Calculated properties

## Zr3TiSe2Te6 (P2/m), +2% biaxial strain in the (001) plane
r2SCAN+D3(BJ) results
density of electronic states g(E) within roughly 0.4 eV on either side of the Fermi level: 0.296 states/eV per atom
strain-induced change in total energy: 4.699 meV per atom
average of the two in-plane principal stresses (tension taken as positive): 1.258 GPa

## Zr₂CuAs₄ (P-4m2), -1.5% (001) biaxial strain
HISS results
density of electronic states g(E) within roughly 0.2 eV on either side of the Fermi level: 0.141 states/eV per atom
strain-induced change in total energy: 5.927 meV per atom
average of the two in-plane principal stresses (tension taken as positive): -3.671 GPa